Calculated properties

amorphous form of InGaZnO4, In atom (with a share of the trapped electrons; neighbours O at 2.12, 2.15 and 2.19 Å; nearest metal Zn at 2.63 Å; 3.6 Å from the defect) at interstitial H (charge -1; as a hydroxyl; nearest metals Ga at 2.2 Å, Zn at 2.4 Å, Ga at 2.4 Å, In at 2.9 Å and Ga at 3.0 Å) by r2SCAN ΔSCF (remark: not checked against measurements; a learned potential made the glass; metals trap two of the electrons, and in HSE06 such forms are almost never as stable as charge +1; includes a lasting rearrangement of the glass; without the cell's charged background, about 0.2 eV higher per unit of positive charge) → In 3d chemical shift in binding energy, referenced to the average of all In sites in the defect-free film -0.42 eV